DFT results

Formula; System; Theory; Remark; Vacuum work function [eV]
GaAgSSe; 2D sheet, lattice parameters set to InGaSSe values; MS2; doubtful; 5.46
MoTiSe4; 2D sheet; DFT (LDA); -; 5.80
HfZrSe4; sheet, on the lattice of HfZrS4; DFT (PBEsol); doubtful; 5.17
Zn2NF; 2D sheet; DFT (PBE); doubtful; 3.74
VWS4; 2D sheet, biaxial strain ε∥ = +1.6%; PBE+SOC; -; 5.89
Nb2Se3Te; 2D sheet, biaxial strain ε∥ = +1%; DFT (r2SCAN); doubtful; 5.58
NbSe2; sheet, on the lattice of NbS2; DFT (PBEsol); -; 5.44
CuSnO2; 2D sheet; MS2; doubtful; 4.80
CrAsSe4; 2D sheet, biaxial strain ε∥ = +1.5%; DFT (PBEsol); -; 5.57
NbWS2Se2; sheet, +3% biaxial strain in its plane; revPBE; doubtful; 5.68
Sn2TiZrTe8; 2D sheet; hybrid DFT (HSE06); doubtful: this k-mesh is coarse for a metal; 5.23
TaZrMoS6; 2D sheet, lattice parameters set to MoZrTaSe6 values; DFT (PBEsol); doubtful; 5.52
MoTa4S10; 2D sheet; DFT (LDA); -; 6.18
Nb2Se3S; 2D sheet; MS2; doubtful; 5.79
GeGa2Te4; 2D sheet; hybrid DFT (HSE06); doubtful: this k-mesh is coarse for a metal; 5.26
Cu3CdO4; 2D sheet; RPBE; doubtful; 4.88
V3GeSe8; sheet, +4.8% biaxial strain in its plane; DFT (LDA); -; 5.68
ReSSe; sheet; DFT (PBEsol); doubtful; 4.26
TiCl3; sheet; revPBE; -; 5.05
WNbS4; 2D sheet, biaxial strain ε∥ = +1.6%; DFT (PBEsol); -; 6.10
NiO; 2D sheet; hybrid DFT (HSE06); doubtful: this k-mesh is coarse for a metal; 5.20
CoRuCl6; 2D sheet; RPBE; -; 5.89
VSe2; 2D sheet; DFT (PBEsol); -; 5.49
TiHfTe4; 2D sheet; DFT (r2SCAN); doubtful; 4.91